Calculated properties

Compound, Symmetry, System, Method, Remark, Result
"single W atom on free-standing ML 1H-WS2 with an in-plane S divacancy, both vacancies in the top face at adjacent sites", -, -, HSE06+rVV10 on r2SCAN+rVV10 geometries, the same calculation in r2SCAN+rVV10 missed its lab check, "adsorption energy at the most stable site, relative to the isolated atom (positive = bound) 5.42 eV; energy at the top of the pass-through barrier, relative to the atom far from the sheet -2.15 eV; most favorable site energy, adatom on the perfect sheet as reference -4.07 eV; transition-state energy for passing through the sheet, relative to an adatom on the pristine sheet -0.80 eV"
single Al atom on unsupported pristine monolayer hexagonal BN at 2% equibiaxial tensile strain, -, -, rev-vdW-DF2 on r2SCAN+rVV10 geometries, the same calculation in r2SCAN+rVV10 missed its lab check, "adsorption energy at the most stable site, relative to the isolated atom (positive = bound) 0.35 eV; energy at the top of the pass-through barrier, relative to the atom far from the sheet 5.39 eV"
Na single atom on freestanding graphene with a V_6 hole (one C6 ring removed) edged by 6 substitutional N atoms, -, -, rev-vdW-DF2 on r2SCAN+rVV10 geometries, the same calculation in r2SCAN+rVV10 missed its lab check, "adsorption energy at the most stable site, relative to the isolated atom (positive = bound) 4.39 eV; most favorable site energy, adatom on the perfect sheet as reference -3.69 eV"
lone bismuth atom on a free-standing one-layer 1H-WSe2 membrane with one vacant Se column (two Se atoms missing), -, -, rev-vdW-DF2 on r2SCAN+rVV10 geometries, the same calculation in r2SCAN+rVV10 missed its lab check, "adsorption energy at the most stable site, relative to the isolated atom (positive = bound) 2.47 eV; energy at the top of the pass-through barrier, relative to the atom far from the sheet 0.57 eV; most favorable site energy, adatom on the perfect sheet as reference -2.14 eV; transition-state energy for passing through the sheet, relative to an adatom on the pristine sheet 0.90 eV"
one Ti atom on free-standing monolayer 1H-MoSe2 with O in place of one Se of the upper face, -, -, RPBE on r2SCAN+rVV10 geometries, the same calculation in r2SCAN+rVV10 missed its lab check, "adsorption energy at the most stable site, relative to the isolated atom (positive = bound) 2.84 eV; energy at the top of the pass-through barrier, relative to the atom far from the sheet -1.23 eV; most favorable site energy, adatom on the perfect sheet as reference -1.25 eV; transition-state energy for passing through the sheet, relative to an adatom on the pristine sheet 0.36 eV"
Cu, "Fm-3m, no. 225", "substitutional W-S pair (both on Cu sites), 108-site supercell, 5.02 Å apart, on lattice sites 5.05 Å apart, sharing 1 host neighbour", RPBE on rescaled r2SCAN geometries, "the same calculation in r2SCAN missed its lab check on indium's pairs in Cu and Ag; the interaction reaches far, so further shells and periodic images may matter", "E_bind (> 0 attractive, < 0 repulsive) 0.141 eV"
Al, "Fm-3m, no. 225", "F-O complex (off-center substitutional F at the Al site, interstitial O), 108-site supercell, 3.21 Å apart, sharing no host neighbours, F beside 3 Al, O beside 3 Al", RPBE on rescaled r2SCAN geometries, "not checked against measurements; takes r2SCAN's k-mesh correction, which is too large for this functional; may include binding to the vacancy beside F; the interaction reaches far, so further shells and periodic images may matter", "E_bind (> 0 attractive, < 0 repulsive) 0.262 eV"
single Cu atom on freestanding pristine monolayer 1H-MoSe2, -, -, rev-vdW-DF2 on r2SCAN+rVV10 geometries, the same calculation in r2SCAN+rVV10 missed its lab check, "adsorption energy at the most stable site, relative to the isolated atom (positive = bound) 1.22 eV; energy at the top of the pass-through barrier, relative to the atom far from the sheet 0.95 eV"
"one gallium atom on an unsupported hexagonal BN monolayer with a 21.8° tilt boundary of five- and seven-membered rings, with B-B bonds", -, -, r2SCAN+rVV10, this method missed its lab check, "adsorption energy at the most stable site, relative to the isolated atom (positive = bound) 1.07 eV; energy at the top of the pass-through barrier, relative to the atom far from the sheet 3.50 eV; energy change on moving one Ga atom from the bulk to its most stable site 1.96 eV; transition-state energy of through-layer migration, bulk gallium as reference 6.53 eV; most favorable site energy, adatom on the perfect sheet as reference -0.75 eV; transition-state energy for passing through the sheet, relative to an adatom on the pristine sheet 3.82 eV"
"single Al atom on free-standing ML 1H-MoS2 with an in-plane S divacancy, both vacancies in the top face at adjacent sites", -, -, RPBE on r2SCAN+rVV10 geometries, the same calculation in r2SCAN+rVV10 missed its lab check, "adsorption energy at the most stable site, relative to the isolated atom (positive = bound) 2.16 eV; energy at the top of the pass-through barrier, relative to the atom far from the sheet 0.68 eV; most favorable site energy, adatom on the perfect sheet as reference -1.17 eV; transition-state energy for passing through the sheet, relative to an adatom on the pristine sheet 1.68 eV"
one Ag atom on free-standing graphene with a single C vacancy, -, -, r2SCAN+rVV10, this method missed its lab check, "adsorption energy at the most stable site, relative to the isolated atom (positive = bound) 2.04 eV; energy at the top of the pass-through barrier, relative to the atom far from the sheet 0.90 eV; energy change on moving one Ag atom from the bulk to its most stable site 1.13 eV; transition-state energy of through-layer migration, bulk silver as reference 4.07 eV; most favorable site energy, adatom on the perfect sheet as reference -1.76 eV; transition-state energy for passing through the sheet, relative to an adatom on the pristine sheet 1.18 eV"
"H/V_C-graphene (one H atom, single vacancy, free-standing sheet)", -, -, HSE06-D3(BJ) on r2SCAN+rVV10 geometries, barely checked against measurements, "adsorption energy at the most favorable site (isolated-atom reference, positive if exothermic) 4.28 eV; energy relative to ½ H2 (at its deepest site) -2.02 eV; energy relative to an adatom on the pristine sheet (at its deepest site) -3.51 eV"
one Rh atom on a substrate-free 1T-SnS2 single layer with an isolated S vacancy in the upper atomic plane of S, -, -, RPBE on r2SCAN+rVV10 geometries, the same calculation in r2SCAN+rVV10 missed its lab check, "adsorption energy at the most stable site, relative to the isolated atom (positive = bound) 5.16 eV; energy at the top of the pass-through barrier, relative to the atom far from the sheet -2.87 eV; most favorable site energy, adatom on the perfect sheet as reference -1.11 eV; transition-state energy for passing through the sheet, relative to an adatom on the pristine sheet 1.18 eV"
one Sn atom on substrate-free monolayer 1H-MoS2 with a Mo-centred vacancy including three of its first-shell S atoms (cut from the top face), -, -, r2SCAN+rVV10, this method missed its lab check, "adsorption energy at the most stable site, relative to the isolated atom (positive = bound) 3.33 eV; energy at the top of the pass-through barrier, relative to the atom far from the sheet -2.62 eV; energy change on moving one Sn atom from the bulk to its most stable site 0.06 eV; transition-state energy of through-layer migration, bulk tin as reference 0.77 eV; most favorable site energy, adatom on the perfect sheet as reference -2.14 eV; transition-state energy for passing through the sheet, relative to an adatom on the pristine sheet -1.43 eV"
one Zn atom adsorbed on free-standing monolayer h-BN with a six-atom (one-ring) hole whose 6 rim atoms are each capped by one H, -, -, rev-vdW-DF2 on r2SCAN+rVV10 geometries, the same calculation in r2SCAN+rVV10 missed its lab check, "adsorption energy at the most stable site, relative to the isolated atom (positive = bound) 0.11 eV; energy at the top of the pass-through barrier, relative to the atom far from the sheet 1.39 eV; most favorable site energy, adatom on the perfect sheet as reference 0.01 eV; transition-state energy for passing through the sheet, relative to an adatom on the pristine sheet 1.51 eV"
one Ir atom on free-standing monolayer h-BN with a divacancy, -, -, rev-vdW-DF2 on r2SCAN+rVV10 geometries, the same calculation in r2SCAN+rVV10 missed its lab check, "adsorption energy at the most stable site, relative to the isolated atom (positive = bound) 9.35 eV; energy at the top of the pass-through barrier, relative to the atom far from the sheet -8.61 eV; most favorable site energy, adatom on the perfect sheet as reference -8.36 eV; transition-state energy for passing through the sheet, relative to an adatom on the pristine sheet -7.62 eV"
Ta single atom on defective free-standing 1H-WSe2 monolayer with a seven-atom vacancy (1 W + its 6 Se neighbours), -, -, HSE06+rVV10 on r2SCAN+rVV10 geometries, the same calculation in r2SCAN+rVV10 missed its lab check; the empty opening is metastable, "adsorption energy at the most stable site, relative to the isolated atom (positive = bound) 9.27 eV; most favorable site energy, adatom on the perfect sheet as reference -7.42 eV"
"one Sb atom on unsupported monolayer h-BN with a hole formed by removing one N and its three neighbours, its 6 rim atoms each bonded to one H", -, -, rev-vdW-DF2 on r2SCAN+rVV10 geometries, the same calculation in r2SCAN+rVV10 missed its lab check, "adsorption energy at the most stable site, relative to the isolated atom (positive = bound) 0.24 eV; energy at the top of the pass-through barrier, relative to the atom far from the sheet 1.97 eV; most favorable site energy, adatom on the perfect sheet as reference -0.07 eV; transition-state energy for passing through the sheet, relative to an adatom on the pristine sheet 2.14 eV"
Pt adatom on suspended single-layer 1H-MoS2 with a single Nb_Mo substitution, -, -, r2SCAN+rVV10, this method missed its lab check, "adsorption energy at the most stable site, relative to the isolated atom (positive = bound) 3.52 eV; energy at the top of the pass-through barrier, relative to the atom far from the sheet 0.40 eV; energy change on moving one Pt atom from the bulk to its most stable site 2.59 eV; transition-state energy of through-layer migration, bulk platinum as reference 6.51 eV; most favorable site energy, adatom on the perfect sheet as reference -0.41 eV; transition-state energy for passing through the sheet, relative to an adatom on the pristine sheet 3.51 eV"
lone Mg atom on a substrate-free pristine 1T-TiS2 single layer, -, -, HSE06+rVV10 on r2SCAN+rVV10 geometries, the same calculation in r2SCAN+rVV10 missed its lab check, "adsorption energy at the most stable site, relative to the isolated atom (positive = bound) 2.34 eV; energy at the top of the pass-through barrier, relative to the atom far from the sheet 0.46 eV"
one Ni atom on free-standing monolayer GaSe with one Se vacancy in the upper face, -, -, RPBE on r2SCAN+rVV10 geometries, the same calculation in r2SCAN+rVV10 missed its lab check, "adsorption energy at the most stable site, relative to the isolated atom (positive = bound) 4.69 eV; energy at the top of the pass-through barrier, relative to the atom far from the sheet -2.36 eV"
"single Ti atom on free-standing ML 1H-WSe2 with an in-plane Se divacancy, both vacancies in the top face at adjacent sites", -, -, HSE06+rVV10 on r2SCAN+rVV10 geometries, the same calculation in r2SCAN+rVV10 missed its lab check, "adsorption energy at the most stable site, relative to the isolated atom (positive = bound) 5.00 eV; most favorable site energy, adatom on the perfect sheet as reference -3.64 eV"
single Ir atom on suspended single-layer 1H-MoSe2 with one V_Se in the top face, -, -, r2SCAN+rVV10, this method missed its lab check, "adsorption energy at the most stable site, relative to the isolated atom (positive = bound) 5.73 eV; energy at the top of the pass-through barrier, relative to the atom far from the sheet -2.57 eV; energy change on moving one Ir atom from the bulk to its most stable site 1.85 eV; transition-state energy of through-layer migration, bulk iridium as reference 5.01 eV; most favorable site energy, adatom on the perfect sheet as reference -2.83 eV; transition-state energy for passing through the sheet, relative to an adatom on the pristine sheet 0.33 eV"
Mo, "Im-3m, no. 229", "pair of substitutional titanium (replacing molybdenum) and interstitial nitrogen atoms, 108-site supercell, 3.52 Å apart, sharing 2 host neighbours, N beside 6 Mo", r²SCAN, "not checked against measurements; the interaction reaches far, so further shells and periodic images may matter", "E_bind (> 0 attractive, < 0 repulsive) 0.085 eV"
lone ruthenium atom on a free-standing one-layer 1H-WSe2 membrane with one vacant Se column (two Se atoms missing), -, -, RPBE on r2SCAN+rVV10 geometries, the same calculation in r2SCAN+rVV10 missed its lab check, "adsorption energy at the most stable site, relative to the isolated atom (positive = bound) 3.81 eV; energy at the top of the pass-through barrier, relative to the atom far from the sheet -1.77 eV; most favorable site energy, adatom on the perfect sheet as reference -2.21 eV; transition-state energy for passing through the sheet, relative to an adatom on the pristine sheet -0.16 eV"
"one Rh atom on free-standing monolayer h-BN with a single B vacancy, at 2% biaxial tension", -, -, HSE06+rVV10 on r2SCAN+rVV10 geometries, the same calculation in r2SCAN+rVV10 missed its lab check, "adsorption energy at the most stable site, relative to the isolated atom (positive = bound) 8.44 eV; energy at the top of the pass-through barrier, relative to the atom far from the sheet -6.27 eV; most favorable site energy, adatom on the perfect sheet as reference -7.35 eV; transition-state energy for passing through the sheet, relative to an adatom on the pristine sheet -5.18 eV"
Mo adatom on free-standing O-doped 1H-MoTe2 monolayer (one upper-face Te replaced by O), -, -, RPBE on r2SCAN+rVV10 geometries, the same calculation in r2SCAN+rVV10 missed its lab check, "adsorption energy at the most stable site, relative to the isolated atom (positive = bound) 3.27 eV; energy at the top of the pass-through barrier, relative to the atom far from the sheet 0.23 eV; most favorable site energy, adatom on the perfect sheet as reference -2.70 eV; transition-state energy for passing through the sheet, relative to an adatom on the pristine sheet 0.81 eV"
one Pb atom on free-standing monolayer h-BN with a six-atom hole (one ring) whose 6 rim atoms each carry one H, -, -, RPBE on r2SCAN+rVV10 geometries, the same calculation in r2SCAN+rVV10 missed its lab check, "adsorption energy at the most stable site, relative to the isolated atom (positive = bound) 0.14 eV; energy at the top of the pass-through barrier, relative to the atom far from the sheet 1.15 eV; most favorable site energy, adatom on the perfect sheet as reference -0.12 eV; transition-state energy for passing through the sheet, relative to an adatom on the pristine sheet 1.17 eV"
"one Mo adatom on free-standing monolayer 1H-MoS2 with two S vacancies, one per face at the closest possible separation, under 2% biaxial tensile strain", -, -, r2SCAN+rVV10, this method missed its lab check, "adsorption energy at the most stable site, relative to the isolated atom (positive = bound) 4.06 eV; energy at the top of the pass-through barrier, relative to the atom far from the sheet -2.13 eV; energy change on moving one Mo atom from the bulk to its most stable site 1.93 eV; transition-state energy of through-layer migration, bulk molybdenum as reference 3.86 eV; most favorable site energy, adatom on the perfect sheet as reference -2.65 eV; transition-state energy for passing through the sheet, relative to an adatom on the pristine sheet -0.72 eV"
one Hf atom on free-standing graphene with a single C vacancy whose 3 rim atoms are replaced by N, -, -, rev-vdW-DF2 on r2SCAN+rVV10 geometries, the same calculation in r2SCAN+rVV10 missed its lab check, "adsorption energy at the most stable site, relative to the isolated atom (positive = bound) 6.45 eV; energy at the top of the pass-through barrier, relative to the atom far from the sheet -4.79 eV; most favorable site energy, adatom on the perfect sheet as reference -4.83 eV; transition-state energy for passing through the sheet, relative to an adatom on the pristine sheet -3.17 eV"
one Y atom on a free-standing octahedral (1T) TiS2 monolayer missing one S atom from the upper face and a nearest S atom from the lower face, -, -, rev-vdW-DF2 on r2SCAN+rVV10 geometries, the same calculation in r2SCAN+rVV10 missed its lab check; includes a lasting relaxation of the sheet; the empty opening is metastable, "adsorption energy at the most stable site, relative to the isolated atom (positive = bound) 5.80 eV; energy at the top of the pass-through barrier, relative to the atom far from the sheet -4.91 eV; most favorable site energy, adatom on the perfect sheet as reference 0.61 eV; transition-state energy for passing through the sheet, relative to an adatom on the pristine sheet 1.50 eV"
single Ca atom on unsupported 1H-phase WS2 monolayer with one W atom removed, -, -, rev-vdW-DF2 on r2SCAN+rVV10 geometries, the same calculation in r2SCAN+rVV10 missed its lab check, "adsorption energy at the most stable site, relative to the isolated atom (positive = bound) 5.73 eV; energy at the top of the pass-through barrier, relative to the atom far from the sheet -3.92 eV; most favorable site energy, adatom on the perfect sheet as reference -4.87 eV; transition-state energy for passing through the sheet, relative to an adatom on the pristine sheet -3.05 eV"